r2SCAN gives hexagonal Tm<sub>2</sub>PdSi<sub>3</sub> (P6/mmm) an average Pd 3d5/2 screening shift of 0.77 eV.